DFT results

WC gives SrCaCo2O4 in P4/mmm (1 + 1 superlattice) a density of states within about 0.4 eV of the Fermi energy of 0.652 states/eV per atom, a degree of spin polarisation around EF of -73.83 % and a maximum spin magnetic moment on a single atom of 1.752 μB. DFT-PBE gives Cr₂RhCo intermetallic in Fm3̄m a calculated energy gap of 0.00 eV. DFT-PBEsol gives Ag2CuAl in P4/mmm a density of states within about 0.4 eV of the Fermi energy of 0.284 states/eV per atom. vdW-DF-cx predicts that orthorhombic NiGe in Pnma has an E_form of -0.36 eV atom⁻¹. DFT-r2SCAN predicts that a 2D sheet of titanium selenide TiSe₂ (parallel-stacked bilayer with Se directly above non-interfacial Se) has a work function of 5.45 eV. r2SCANh predicts that Ba₂TeSe in P4/mmm (3/3 superlattice) has a calculated energy gap of 2.27 eV. HSEsol gives a 2D sheet of ScGe₂SbS₅ (remark: doubtful) an ionization energy of 6.62 eV. rVV10 gives a sheet of SnS2 (two layers, turned 180°, S over S) an EA of 5.47 eV. DFT (LDA) gives a 2D sheet of ScSbSe₂Te (bilayer, parallel stacking, Te over Se) (remark: doubtful) an EA of 4.21 eV. PET-OMAD-S+D3(BJ) (machine-learned potential) gives Mo₂TeSSe₂ in R3m (1/1 superlattice) an E_form of -0.65 eV atom⁻¹. DFT (LDA) gives a 2D sheet of molybdenum telluride MoTe₂ (bilayer, one layer rotated by 180°, Te directly above Mo) an ionization energy of 5.06 eV. rev-vdW-DF2 gives SnGe₃TeSe₂S in Pm (2/2 superlattice) a volumetric mass density of 5.390 g/cm³, a mean NN distance of 2.602 Å, an a of 4.532 Å, a b lattice parameter of 3.971 Å, a c of 22.40 Å and an angle between the a and c axes of the conventional cell of 90.19 degrees. HSE06@PBE gives a sheet of WSSe (two layers, turned 180°, S over W) a calculated energy gap of 1.52 eV. DFT-PBEsol predicts that CoNiAgCuSn₄ in P2/m (1/1 superlattice) has a density of states within about 0.4 eV of the Fermi energy of 0.525 states/eV per atom. PET-MAD-S 1.6 (machine-learned potential) gives MgSiN₂ in P3m1 a volume per atom of 10.8 Å^3/atom. DFT-PBE gives Mg₂TeSe in P4/mmm (3/3 superlattice) a volume per atom of 23.9 Å^3/atom.